| Compound | Case | Method | Remark | Result |
|---|---|---|---|---|
| initially bare Pt(110), after adsorbing 1.1 Cl per nm² | reaction HCl(g) → Cl(surface) + 1/2 H2(g), 0.87 nm² cell | r2SCAN+rVV10 | this method missed its lab check; its electronic state is in doubt; r2SCAN+rVV10's magnetism here may be an artefact | mean reaction energy (from zero up to this coverage) -1.20 eV |
| initially bare bixbyite In2O3(111), after replacing 0.6 O per nm² by S | reaction O(surface) + H2S(g) → S(surface) + H2O(g), 1.78 nm² supercell | rev-vdW-DF2//r2SCAN+rVV10 | not checked against measurements | mean reaction energy (from zero up to this coverage) -1.24 eV |
| initially bare Rh(100), after adsorbing 7.0 O per nm² | reaction O(g) → O(surface), 1.15 nm² cell | r2SCAN+rVV10 | this method missed its lab check; its electronic state is in doubt | mean reaction energy (from zero up to this coverage) -4.99 eV |
| Cu(111) surface carrying 4.6 adsorbed hydrogen atoms per nm², with no termination before adsorption | reaction H(g) → H(surface), 0.66 nm² supercell | RPBE//r2SCAN+rVV10 | r2SCAN+rVV10 missed its lab check | mean reaction energy (from zero up to this coverage) -2.36 eV |
| initially bare wurtzite ZnO(10-10), after replacing 0.7 O per nm² by 2 Br each | reaction O(surface) + Br2(g) → 2 Br(surface) + 1/2 O2(g), 1.34 nm² cell | r2SCAN+rVV10 | not checked against measurements | mean reaction energy (from zero up to this coverage) -1.35 eV |
| Al(110) surface carrying 13.3 adsorbed nitrogen atoms per nm², with no termination before adsorption | reaction NH3(g) → N(surface) + 3/2 H2(g), 0.90 nm² supercell | r2SCAN+rVV10 | this method missed its lab check; a rebuilt layer, which a real surface needn't reach | mean reaction energy (from zero up to this coverage) -1.35 eV |
| α-quartz SiO2(0001) with a geminal silanol density of 9.7 nm⁻², after 3.5 nm⁻² of surface OH was swapped for Cl | reaction OH(surface) + HCl(g) → Cl(surface) + H2O(g), 1.44 nm² supercell | r2SCAN+rVV10 | not checked against measurements | mean reaction energy (from zero up to this coverage) 0.45 eV; mean reaction energy (from 0.7 per nm² up to this coverage) 0.45 eV |
| β-Si3N4(0001) with 6.0 OH and 6.0 NH per nm², after replacing 2.0 OH per nm² by F | reaction OH(surface) + 1/2 F2(g) → F(surface) + 1/2 O2(g) + 1/2 H2(g), 1.50 nm² cell | HSE06//r2SCAN+rVV10 | not checked against measurements; the starting surface has a lower form | mean reaction energy (from zero up to this coverage) -0.71 eV |
| rearranged, initially bare monoclinic HfO2(001) surface in which 5.7 O atoms per nm² have each been replaced by 2 Br | reaction O(surface) + Br2(g) → 2 Br(surface) + 1/2 O2(g), 1.05 nm² supercell | rev-vdW-DF2//r2SCAN+rVV10 | not checked against measurements; a rebuilt layer, which a real surface needn't reach | mean reaction energy (from zero up to this coverage) 0.48 eV |
| GaN(10-10) + 12.2 F/nm² (adsorbed on the bare surface) | reaction 1/2 F2(g) → F(surface), 0.99 nm² supercell | r2SCAN+rVV10 | not checked against measurements; a rebuilt layer, which a real surface needn't reach | mean reaction energy (from zero up to this coverage) -3.27 eV; mean reaction energy (from 6.1 per nm² up to this coverage) -3.20 eV |
| initially bare Mo(100), after adsorbing 15.2 S per nm² | reaction H2S(g) → S(surface) + H2(g), 0.79 nm² cell | r2SCAN+rVV10 | this method missed its lab check; a rebuilt layer, which a real surface needn't reach; r2SCAN+rVV10's magnetism here may be an artefact | mean reaction energy (from zero up to this coverage) -2.18 eV |
| Ru(0001) surface carrying 4.0 adsorbed bromine atoms per nm², with no termination before adsorption | reaction HBr(g) → Br(surface) + 1/2 H2(g), 0.76 nm² supercell | rev-vdW-DF2//r2SCAN+rVV10 | r2SCAN+rVV10 missed its lab check | mean reaction energy (from zero up to this coverage) -2.04 eV |
| TiN(100) + 16.8 Cl/nm² (adsorbed on the bare surface) | reaction 1/2 Cl2(g) → Cl(surface), 0.71 nm² supercell | r2SCAN+rVV10 | not checked against measurements; a rebuilt layer, which a real surface needn't reach; the slab may be too thin | mean reaction energy (from zero up to this coverage) -1.77 eV; mean reaction energy (from 11.2 per nm² up to this coverage) -1.20 eV |
| H-terminated Si(111) surface, one H atop each top Si atom, after Cl substitution of 0.9 H nm⁻² | reaction H(surface) + HCl(g) → Cl(surface) + H2(g), 1.15 nm² supercell | r2SCAN+rVV10 | this method missed its lab check on metals | mean reaction energy (from zero up to this coverage) -0.88 eV |
| Si0.5Ge0.5(100)-(2×1), with one H on each dimer atom, after replacing 6.5 H per nm² by F | reaction H(surface) + HF(g) → F(surface) + H2(g), 1.23 nm² cell | r2SCAN+rVV10 | this method missed its lab check on metals; a rebuilt layer, which a real surface needn't reach; one random arrangement of the alloy | mean reaction energy (from zero up to this coverage) -0.80 eV; mean reaction energy (from 4.9 per nm² up to this coverage) -0.67 eV |
| rearranged OH-terminated amorphous InGaZnO4 after adsorption of 1.7 HF/nm² | reaction HF(g) → HF(surface, split or whole), 1.16 nm² supercell | HSE06//r2SCAN+rVV10 | not checked against measurements; a rebuilt layer, which a real surface needn't reach; one patch of a glass that a learned potential made | mean reaction energy (from zero up to this coverage) -1.38 eV; mean reaction energy (from 0.9 per nm² up to this coverage) -1.54 eV |
| initially bare NiSi(010) surface (Pnma, shortest axis b) at an adsorbed H coverage of 28.3 nm⁻² | reaction 1/2 H2(g) → H(surface), 1.13 nm² supercell | RPBE//r2SCAN+rVV10 | not checked against measurements; a rebuilt layer, which a real surface needn't reach; the starting surface has a lower form | mean reaction energy (from zero up to this coverage) 0.04 eV; mean reaction energy (from 21.3 per nm² up to this coverage) 0.23 eV |
| AlN(10-10) + 13.0 Cl/nm² (adsorbed on the bare surface) | reaction HCl(g) → Cl(surface) + 1/2 H2(g), 0.93 nm² supercell | rev-vdW-DF2//r2SCAN+rVV10 | not checked against measurements; a rebuilt layer, which a real surface needn't reach | mean reaction energy (from zero up to this coverage) -0.32 eV |
| initially bare monoclinic ZrO2(-111), after replacing 6.8 O per nm² by 2 F each | reaction O(surface) + F2(g) → 2 F(surface) + 1/2 O2(g), 1.33 nm² cell | r2SCAN+rVV10 | not checked against measurements | mean reaction energy (from zero up to this coverage) -5.07 eV |
| rearranged form of amorphous Al2O3 with F, after adsorbing 7.2 HF per nm² | reaction HF(g) → HF(surface, split or whole), 1.11 nm² cell | RPBE//r2SCAN+rVV10 | not checked against measurements; a rebuilt layer, which a real surface needn't reach; one patch of a glass that a learned potential made | mean reaction energy (from zero up to this coverage) -0.78 eV; mean reaction energy (from 5.4 per nm² up to this coverage) -0.83 eV |
| monolayer MoS2, after adsorbing 8.6 O per nm² | reaction 1/2 O2(g) → O(surface), 1.40 nm² cell | HSE06//r2SCAN+rVV10 | not checked against measurements; a rebuilt layer, which a real surface needn't reach | mean reaction energy (from zero up to this coverage) -0.97 eV; mean reaction energy (from 5.7 per nm² up to this coverage) -1.38 eV |
| reconstructed fluorinated rutile TiO2(110) surface with terminal and bridging F, after adsorption of 7.0 HF/nm² | reaction HF(g) → HF(surface, split or whole), 1.15 nm² supercell | HSE06//r2SCAN+rVV10 | not checked against measurements; a rebuilt layer, which a real surface needn't reach; sensitive to the slab's thickness | mean reaction energy (from zero up to this coverage) -0.77 eV; mean reaction energy (from 5.2 per nm² up to this coverage) -0.51 eV |
| initially bare NiAl(110), after adsorbing 8.7 N per nm² | reaction NH3(g) → N(surface) + 3/2 H2(g), 0.92 nm² cell | RPBE//r2SCAN+rVV10 | r2SCAN+rVV10 missed its lab check; a rebuilt layer, which a real surface needn't reach; r2SCAN+rVV10's magnetism here may be an artefact; this coverage is unstable against its neighbours, or a lower structure was missed | mean reaction energy (from zero up to this coverage) 0.97 eV |
| RuAl(110) + 16.0 Br/nm² (adsorbed on the bare surface) | reaction 1/2 Br2(g) → Br(surface), 1.00 nm² supercell | r2SCAN+rVV10 | this method missed its lab check; a rebuilt layer, which a real surface needn't reach; r2SCAN+rVV10's magnetism here may be an artefact | mean reaction energy (from zero up to this coverage) -1.50 eV; mean reaction energy (from 12.0 per nm² up to this coverage) -0.56 eV |